Computed values

According to HSE, Ta6CrMo5 (Immm) (+1.5% biaxial strain in the (010) plane) has a N(E) within ~0.4 eV of EF of 0.682 states/eV per atom, a strain energy of 8.929 meV/atom and a ⟨σ∥⟩ (tension positive) of 5.851 GPa.
According to optB86b-vdW, Al₉Nb₄NiRu₂ (#99) has a N(E) within ~0.4 eV of EF of 0.685 states/eV per atom.
At the HSE level, C₅Ti₂WZr₂ (#160) (R3m configuration, 12% heteroatomic pairs) shows a N(E) within ~0.4 eV of EF of 0.158 states/eV per atom.
At the GAM level, MoN₂Ta₃ (#164) (P-3m1 configuration, 25% heteroatomic pairs) shows a N(E) within ~0.4 eV of EF of 0.550 states/eV per atom.
According to optPBE-vdW, cabriite (CuPd₂Sn) (pressurized to 4 GPa) has a N(E) within ~0.4 eV of EF of 0.476 states/eV per atom and a H − H(P4/mmm) of 26.43 meV/atom.
At the DFT-LDA level, Au₂Cu₇Sn₃ (#156) shows a N(E) within ~0.4 eV of EF of 0.335 states/eV per atom.
According to MS-PBEl, HfTa2W8 (C2/m) has a N(E) within ~0.4 eV of EF of 0.511 states/eV per atom.
At the r2SCAN+D3(BJ)-ATM+SOC level, AgBPt (#164) (remark: doubtful: the cells may differ in a second way, such as a distortion that only some of them made, so their differences needn't come from the stated change) shows a N(E) within ~0.4 eV of EF of 0.369 states/eV per atom.